At the PET-MAD-S 1.6 (machine-learned potential) level, CaPtN (#131) (biaxial ε$_∥$ = +4.5%, (110) plane) shows an energy relative to the unstrained cell of 18.36 meV/atom and a mean in-plane stress, positive in tension of 3.575 GPa. At the r2SCAN meta-GGA level, AgCuTl$_2$S$_4$ (#121) (biaxial ε$_∥$ = +2.4%, (001) plane) shows a lattice constant a of 5.962 Å, a lattice constant c of 10.87 Å, a density of 6.089 g/cm³, a mean distance to the nearest neighbour of 2.402 Å, a shortest distance from Tl to its first shell of neighbours of 2.602 Å and a longest distance from Tl to its first shell of neighbours of 2.602 Å. At the PET-OMat-S (machine-learned potential) level, Li6YLuAs4 (C2/m) (remark: without LO-TO splitting) shows a highest zone-center phonon frequency of 452 cm-1. According to DD-r2SCANH, NaLuTe$_2$ (#166) has a computed band gap of 2.3 eV. According to HISS, LiInSSe (#24) (uniaxial ε_[100] = +3%, ε$_⊥$ = 0) has a computed band gap of 3.2 eV. According to PBEsol+DMFT, Zr$_3$Ti$_2$Zn (#123) has a largest lasting moment of a d shell in the paramagnet of 0.238 μB, a largest instantaneous moment of a d shell of 1.659 μB and a mass enhancement of the quasiparticles of 1.103. According to DFT (PBEsol), KLiSe (#129) (remark: without LO-TO splitting) has a highest zone-center phonon frequency of 370 cm-1. According to PET-OMat-S (machine-learned potential), FePdPt$_2$ (#123) has an elastic constant C44 of 97.06 GPa, a Poisson's ratio (Hill average) of 0.321, a longitudinal speed of sound in a polycrystal of 4.274 km/s, a transverse speed of sound in a polycrystal of 2.195 km/s and an elastic Debye temperature of 298.1 K.